DFT results

Calculations on C$_{4}$H$_{8}$I$_{4}$Sn in P$\bar{4}$2$_{1}$c, tetragonal (+0.5% isotropic strain within the (110) plane) with r2SCAN+D3(BJ) yield a calculated energy gap of 3.3 eV.
With PBEsol+DMFT, we obtain for MgPtNiIn in F$\bar{4}$3m, cubic a largest lasting magnetic moment of any d shell in the paramagnetic regime of 0.134 μ_B, a largest instantaneous d-electron local moment of 0.925 μ_B and a quasiparticle mass enhancement of 1.308.
With SevenNet-l3i5 (machine-learned potential), we obtain for Pb$_{3}$Zn$_{4}$Te$_{7}$ in Cm, monoclinic an atomic volume of 36 Å³ per atom.
With r2SCAN, we obtain for Sc9Al3O2 in P-3m1 (-3.6% uniaxial strain along [11-20]) an energy relative to the unstrained structure of 11.65 meV per atom and a σ (uniaxial, tension positive) of -5.828 GPa.